Computed values

TlGe3SbTe5 (space group R3m), start: r²SCAN | GW (G0W0@r2SCAN) | theoretical band gap 0.68 eV
magnesium zinc arsenide (Mg₂ZnAs₂) (space group P3m1) | DFT (r2SCAN) | density 4.39 g/cm³ | energy above competing phases 8 meV/atom | cohesive energy 2.73 eV/atom
Ni₂(TeO₃)Cl₂ (space group P2₁/m) | r2SCAN+U+rVV10 | density 4.69 g/cm³ | energy above competing phases 18 meV/atom
AgCuCdSiS₄ (space group I4̄) | an optimally tuned hybrid (PBE-based) | tuned share of exact exchange at short range 28.3 % | spread of the Wannier function that it's tuned on 2.15 Å²
TaBe3 (space group R-3m), no spin | DFT (r2SCAN) | shear modulus 151 GPa | Young's modulus 349 GPa
La5RhSb2 (space group Pnma), (011) surface | DFT (r2SCAN) (remark: on (011), O next to La, H to La and Rh, at a higher saddle than the lowest, with the bond at 1.19 Å) | transition-state energy for splitting H2O in r2SCAN -0.772 eV
(201)-oriented η2-CuAl surface | r2SCAN+rVV10 | surface energy 1.77 J/m2
ordered Mg₀.₅Cd₀.₂₅Zn₀.₂₅S (space group I4̄2m) | DFT (r2SCAN) | bulk modulus 64 GPa
wolframite-type MgWO₄ | G0W0@r2SCAN | theoretical excess of the least direct gap over the band gap by G0W0, before the exciton 0.03 eV
hexagonal perovskite Ba₃MgRu₂O₉, neutral missing O atom (v(O)) | DFT (r2SCAN) | change of the net moment by a vacancy 0.00 μB
(010)-oriented Ag₂HgGeSeS₃ surface (space group Cm) | DFT (r2SCAN) (remark: on (010), next to Hg and S) | barrier to splitting gaseous H2 in r2SCAN 0.81 eV | transition-state energy for splitting H2 in r2SCAN 0.81 eV
(312̄)-oriented ordered Sr₀.₂Ca₀.₈O surface (space group C2/m) | DFT (r2SCAN) | adsorption energy of NH3 on a metal or metalloid ion -0.53 eV